{"compound": "ScAu3O6", "space_group": "No. 2", "system": "chromium on the scandium site (Cr_Sc)", "method": "r²SCAN with HSE06 band edges", "0–0 transition energy for electron capture starting from charge state +1 [eV]": 1.64, "structural relaxation energy after a defect of charge +1 captures an electron [eV]": 0.28, "mean phonon energy Eph for capture of an electron by the +1 charge state [meV]": 66, "lower-bound estimate of the Huang–Rhys parameter S for electron trapping in charge state +1": 4.3, "classical CC-diagram barrier to nonradiative electron trapping by a defect of charge +1 [eV]": 1.62, "emission peak energy for radiative electron capture in charge state +1 [eV]": 1.35}
{"compound": "SnIn2MgAs4", "space_group": "No. 121", "system": "oxygen on the arsenic site (O_As)", "method": "r²SCAN+rVV10 with HSE06 band edges", "zero-phonon line for hole capture in charge state -1 [eV]": 0.53, "dFC (hole capture, initial charge state -1) [eV]": 0.13, "mean energy of the phonons coupled to hole capture by a centre of charge -1 [meV]": 29, "classical energy barrier for hole capture by multiphonon emission at charge -1 [eV]": 0.29, "Eem (radiative h⁺ capture, initial charge -1) [eV]": 0.40, "FWHM at 300 K of the luminescence from hole capture by a centre of charge -1 [eV]": 0.21}
{"compound": "Ag2AlBS4", "space_group": "I-4", "system": "Sr on Ag's site, site 2c at 0 0.5 0.25", "method": "r²SCAN with HSE06 band edges", "zero-phonon line for hole capture in charge state -1 [eV]": 2.82, "dFC (hole capture, initial charge state -1) [eV]": 0.62, "mean energy of the phonons coupled to hole capture by a centre of charge -1 [meV]": 26, "classical energy barrier for hole capture by multiphonon emission at charge -1 [eV]": 1.94, "Eem (radiative h⁺ capture, initial charge -1) [eV]": 2.20, "FWHM at 300 K of the luminescence from hole capture by a centre of charge -1 [eV]": 0.44}
{"compound": "MgPSeS2", "space_group": "No. 12", "system": "sulfur monovacancy (V_S)", "method": "r²SCAN+rVV10 with HSE06 band edges", "zero-phonon line for hole capture in charge state -1 [eV]": 3.03, "dFC (hole capture, initial charge state -1) [eV]": 0.93, "mean energy of the phonons coupled to hole capture by a centre of charge -1 [meV]": 29, "lower-bound estimate of the Huang–Rhys parameter S for hole trapping in charge state -1": 32.5, "classical energy barrier for hole capture by multiphonon emission at charge -1 [eV]": 1.18, "Eem (radiative h⁺ capture, initial charge -1) [eV]": 2.09}
{"compound": "MgBaO2", "space_group": "No. 63", "system": "magnesium monovacancy (V_Mg)", "method": "r²SCAN with HSE06 band edges", "0–0 transition energy for electron capture starting from charge state -1 [eV]": 3.10, "structural relaxation energy after a defect of charge -1 captures an electron [eV]": 0.88, "mean phonon energy Eph for capture of an electron by the -1 charge state [meV]": 41, "lower-bound estimate of the Huang–Rhys parameter S for electron trapping in charge state -1": 21.4, "classical CC-diagram barrier to nonradiative electron trapping by a defect of charge -1 [eV]": 1.39, "emission peak energy for radiative electron capture in charge state -1 [eV]": 2.22}
{"compound": "leiteite (zinc metaarsenite)", "system": "germanium on the arsenic site (Ge_As), 4e Wyckoff site, (x, y, z) = (0.01, 0.73, 0.09)", "method": "r²SCAN+rVV10 with HSE06 band edges", "0–0 transition energy for electron capture starting from charge state 0 [eV]": 2.80, "structural relaxation energy after a defect of charge 0 captures an electron [eV]": 0.90, "mean phonon energy Eph for capture of an electron by the 0 charge state [meV]": 66, "lower-bound estimate of the Huang–Rhys parameter S for electron trapping in charge state 0": 13.7, "classical CC-diagram barrier to nonradiative electron trapping by a defect of charge 0 [eV]": 1.00, "emission peak energy for radiative electron capture in charge state 0 [eV]": 1.90}
{"compound": "Zn2AlO2N", "space_group": "Cmc21", "system": "C on N's site", "method": "r²SCAN with HSE06 band edges", "remark": "further charges may be stable", "zero-phonon line for hole capture in charge state -1 [eV]": 2.19, "dFC (hole capture, initial charge state -1) [eV]": 0.68, "mean energy of the phonons coupled to hole capture by a centre of charge -1 [meV]": 62, "lower-bound estimate of the Huang–Rhys parameter S for hole trapping in charge state -1": 10.9, "classical energy barrier for hole capture by multiphonon emission at charge -1 [eV]": 0.84, "Eem (radiative h⁺ capture, initial charge -1) [eV]": 1.51}
{"compound": "SrAl2Se4", "space_group": "Cccm", "system": "N on Se's site, site 8l at 0.24 0.92 0", "method": "r²SCAN+rVV10 with HSE06 band edges", "0–0 transition energy for electron capture starting from charge state 0 [eV]": 3.25, "structural relaxation energy after a defect of charge 0 captures an electron [eV]": 1.08, "mean phonon energy Eph for capture of an electron by the 0 charge state [meV]": 34, "lower-bound estimate of the Huang–Rhys parameter S for electron trapping in charge state 0": 31.5, "classical CC-diagram barrier to nonradiative electron trapping by a defect of charge 0 [eV]": 1.08, "emission peak energy for radiative electron capture in charge state 0 [eV]": 2.17}
{"compound": "CuAu-ordered InGaP2", "space_group": "P-4m2", "system": "interstitial Ga", "method": "DFT-HSE06", "remark": "further charges may be stable", "0–0 transition energy for electron capture starting from charge state +2 [eV]": 1.14, "structural relaxation energy after a defect of charge +2 captures an electron [eV]": 0.18, "emission peak energy for radiative electron capture in charge state +2 [eV]": 0.96, "photoluminescence linewidth at 300 K for recombination of a conduction-band electron with the defect in charge state +2 [eV]": 0.23}
{"compound": "Ruddlesden-Popper Zn2K3F7", "system": "potassium monovacancy (V_K), 4e Wyckoff site, (x, y, z) = (0, 0, 0.18)", "method": "r²SCAN with HSE06 band edges", "remark": "further charges may be stable", "0–0 transition energy for electron capture starting from charge state 0 [eV]": 5.12, "structural relaxation energy after a defect of charge 0 captures an electron [eV]": 1.48, "mean phonon energy Eph for capture of an electron by the 0 charge state [meV]": 61, "lower-bound estimate of the Huang–Rhys parameter S for electron trapping in charge state 0": 24.2, "classical CC-diagram barrier to nonradiative electron trapping by a defect of charge 0 [eV]": 2.24, "emission peak energy for radiative electron capture in charge state 0 [eV]": 3.64}
{"compound": "rhombohedral perovskite LAO", "system": "aluminum monovacancy (V_Al)", "method": "r²SCAN with HSE06 band edges", "remark": "further charges may be stable", "0–0 transition energy for electron capture starting from charge state +1 [eV]": 4.09, "structural relaxation energy after a defect of charge +1 captures an electron [eV]": 3.44}
{"compound": "perovskite GaYO3", "system": "zirconium on the yttrium site (Zr_Y)", "method": "r²SCAN with HSE06 band edges", "remark": "further charges may be stable", "zero-phonon line for hole capture in charge state 0 [eV]": 5.04, "dFC (hole capture, initial charge state 0) [eV]": 1.00, "mean energy of the phonons coupled to hole capture by a centre of charge 0 [meV]": 65, "lower-bound estimate of the Huang–Rhys parameter S for hole trapping in charge state 0": 15.3, "classical energy barrier for hole capture by multiphonon emission at charge 0 [eV]": 4.09, "Eem (radiative h⁺ capture, initial charge 0) [eV]": 4.04}